Calculated properties

Compound, System, Functional, Remark, Segregation energy from a substitutional site in bulk Ru (negative if bound) [eV]
Si at the symmetric [11̄00] tilt grain boundary with (112̄3) boundary plane in hcp Ru, "substituting for Ru 0.6 Å from the boundary plane, one solute atom per 0.83 nm²", r2SCAN, this method missed its lab check, -1.02